Simulation summary

formula, case, theory, shortest Ir(adsorbate)–Ir(surface) bond length [Å], minimum adsorbate–surface C–Ir distance [Å], minimum adsorbate–surface O–Ir distance [Å], longest intra-adsorbate C-C bond length [Å], Ir–O bond length in the adsorbate [Å], "r_max(C–O), adsorbate-internal bonds [Å]"
acetylacetonate species Ir(CH2CH)(acac) adsorbed on the (100) face of iridium, acac: acetylacetonate, rev-vdW-DF2, 2.54, 2.05, 2.00, 1.52, 2.20, 1.40